Calculated properties

| Crystal | Case | Method | Remark | (+2/+1) charge transition level above the VBM of amorphous InGaZn$_4$O$_7$ [eV] | (+2/0) charge transition level above the VBM of amorphous InGaZn$_4$O$_7$ [eV] |
|---|---|---|---|---|---|
| defect complex V_O + 2 H near the heterointerface of an amorphous Al$_2$O$_3$ film on amorphous InGaZn$_4$O$_7$ | within non-crystalline Al$_2$O$_3$, 0.2 Å from interface no. 1 | r2SCAN meta-GGA | one site in one model; one charge is only metastable; its depth differs with its charge; the same calculation in HSE06 missed its lab check | 3.89 | 2.00 |